Calculated properties

SCAN+rVV10 run on Sn2Se3 [R-3m] finished: ΔEf = -0.4 eV atom⁻¹
optB88-vdW run on CuRuNb [I4mm] finished: DOS within ~0.2 eV of EF = 0.752 states/eV per atom, ⟨vF⟩ = 2.119 10⁵ m/s